{"compound": "trigonal Mo2Re2S5Te3", "space_group": "P3m1", "method": "optB88-vdW", "remark": "doubtful: it includes the strain energy of another functional's geometry", "heat of formation [eV atom⁻¹]": -0.39}